compound  case  method  remark  result
pristine (100) surface of TiN  reaction [C3H3N2]* + Ru(EtCp)2 → EtCp* + [C3H3N2]Ru(EtCp)* (Ru(EtCp)2 = bis(ethylcyclopentadienyl)ruthenium) at a full inhibitor layer of imidazole (bound by imidazole → C3H3N2* + ½ H2; 3.9 per nm²), in-plane cell area 1.78 nm²  optB88-vdW//r2SCAN+rVV10  not checked against measurements; from a constrained structure, not a true saddle; other bonds change too  transition-state level, with the zero of energy at the separated reactants 0.54 eV; energy barrier with respect to the adsorbed state 1.68 eV
amorphous HfO2 at an OH density of 6.7 per nm² with adsorbed Ru(chd)(CO)2*, formed by loss of CO from Ru(chd)(CO)3  reaction Ru(chd)(CO)2* + H2 → Ru(chd)(CO)2(H2) (which leaves the surface), in-plane cell area 1.19 nm²  optB88-vdW//r2SCAN+rVV10  not checked against measurements; one patch of a glass that a learned potential made  energy barrier with respect to the adsorbed state 0.49 eV; transition-state level, with the zero of energy at the separated reactants 0.37 eV; E(adsorbed products) − E(separated reactants) 0.01 eV; E(separated products) − E(separated reactants) 1.02 eV; energy cost of desorbing the volatile by-product 1.01 eV
clean Cu(111)  reaction HfCp(OMe)3 → Hf(C5H5)(OMe)2* + OMe* (HfCp(OMe)3 = (cyclopentadienyl)trimethoxohafnium) at a full inhibitor layer of acetic acid (bound by AcOH → C2H3O2* + ½ H2; 6.7 per nm²), less one molecule per cell,, in-plane cell area 1.48 nm²  r2SCAN+rVV10  the inhibitors move aside, over an unknown barrier  net Bader charge of the reacting Cu atom at the TS 0.23 e; net Bader charge of the reacting Hf atom at the TS 2.60 e; net Bader charge of the reacting O atom at the TS -1.15 e
a-SiO2 (4.1 OH/nm²)  reaction [C2H3O2]* + Mo(MeCp)(CO)2(NO) → [C2H3O2]Mo(MeCp)(CO)(NO)* + CO (Mo(MeCp)(CO)2(NO) = dicarbonyl(methylcyclopentadienyl)(nitrosyl)molybdenum) at a full inhibitor layer of acetic acid (bound by AcOH + OH* → C2H3O2* + H2O; 3.4 per nm²), A = 1.45 nm², P = 10 Pa  transition-state theory on HSE06-D3(BJ)//r2SCAN+rVV10  not checked against measurements; from a constrained structure, not a true saddle; one patch of a glass that a learned potential made; the slab has a lower form; with estimated vibrations  base-10 logarithm of the per-site net rate in s⁻¹ at 150 °C, assuming no competing reactions -11.6; base-10 logarithm of the per-site net rate in s⁻¹ at 250 °C, assuming no competing reactions -9.6; base-10 logarithm of the per-site net rate in s⁻¹ at 350 °C, assuming no competing reactions -8.2